| Compound | Case | Functional | Remark | N↑ − N↓ in the atom's Voronoi cell [electrons] |
|---|---|---|---|---|
| baddeleyite-type hafnium(IV) oxide | La_Hf–S_O pair, charge 0, spin 1/2, on the O site with 3 Hf at a mean 2.08 Å, about C1 symmetry, nucleus: La with 6 O at 2.24 to 2.45 Å and 1 S at 2.94 Å, part of the defect, 2.94 Å from the atom with the most spin | PBEsol on HSE06 geometries | this charge is never the stable one | 0.027 |